DFT results

## Mn2FeSn3 (Cmmm)
optB86b-vdW+SOC results
theoretical energy gap: 0.00 eV

## tetragonal KRb3Sr4As4 (No. 107)
DFT-PBEsol results
K0: 19 GPa

## delafossite LaCuO2 (R-3m)
DFT-PBEsol results
minimum optical phonon frequency ω_min at the Γ point (imaginary modes negative): 112.8 cm-1
Tr(κL)/3 at 300 K: 13.94 W/(m·K)
κL perpendicular to c at 300 K: 12.32 W/(m·K)
lattice thermal conductivity parallel to c (300 K): 17.18 W/(m·K)
isotropic average of the lattice thermal conductivity tensor at 300 K in the absence of isotopic disorder: 14.00 W/(m·K)

## cubic IrRhHgGa (No. 216)
PET-OMAD-S (machine-learned potential) results
cell volume per atom: 15.1 Å3/atom

## orthorhombic Na3BiSe4 (No. 65)
PET-OMAD-S (machine-learned potential) results
polycrystalline shear modulus in the Voigt-Reuss-Hill approximation: 14.47 GPa
aggregate Young's modulus Y (VRH): 37.31 GPa
Poisson's ratio (Hill): 0.289
longitudinal sound speed in the polycrystalline material: 3.151 km s⁻¹
transverse sound velocity vt of the polycrystalline aggregate: 1.717 km s⁻¹
ΘD (elastic): 194.7 K

## rhombohedral SbGaSSe2 (No. 160)
PBEsol+D3 results
cell volume per atom: 25.4 Å3/atom

## Ta2WCN2 (Pm), on the lattice of Ta2NbCN2
HSE03+SOC results
average DOS within approximately ±0.2 eV of the Fermi level: 0.116 states/eV per atom

## tetragonal Si5C3 (No. 121)
SCAN results
theoretical energy gap: 0.42 eV

## orthorhombic ordered CuTe0.5S0.5 (No. 36), in the unit cell of Ag2TeS
hybrid DFT (HSE06) results
remark: doubtful
theoretical energy gap: 0.52 eV

## trigonal PtTeSe (No. 156)
OFR2 results
average DOS within approximately ±0.2 eV of the Fermi level: 0.327 states/eV per atom
mean magnitude of the group velocity on the Fermi surface: 4.922 10⁵ m/s

## tetragonal Cs2MgPbTe4 (No. 121)
PET-OMat-S (machine-learned potential) results
elastic stiffness c44: 2.24 GPa
Poisson's ratio (Hill): 0.331
longitudinal sound speed in the polycrystalline material: 1.977 km s⁻¹
transverse sound velocity vt of the polycrystalline aggregate: 0.995 km s⁻¹
ΘD (elastic): 95.52 K

## MgCdZnS3 (R3m)
DFT (r2SCAN) results
unit-cell edge length a: 3.984 Å
c lattice constant: 29.46 Å
mass per unit volume: 3.668 g cm⁻³
mean distance to the closest neighbouring atom: 2.410 Å

## fluorite-type CoSi2 (No. 225)
hybrid DFT (HSE06) results
average DOS within approximately ±0.4 eV of the Fermi level: 0.231 states/eV per atom

## tetragonal ordered Mg0.5Zn0.5S (No. 141)
AM05 results
E_f: -0.91 eV per atom

## monoclinic Lu6In3PN2 (No. 12)
DFT (r2SCAN) results
minimum optical phonon frequency ω_min at the Γ point (imaginary modes negative): 59.38 cm-1

## FrCs3I4 (Cmmm), on the lattice of FrCs3Br4
DFT (r2SCAN) results
mean distance to the closest neighbouring atom: 3.660 Å
⟨dNN⟩ (I site, 6-fold coordination): 3.678 Å